Fe2Zr3Si4 (0 1 0) surface (C2/m), 3.9 Å film by LDA (remark: doubtful: it includes the strain energy of another functional's geometry) → surface energy σ 2.47 J m-2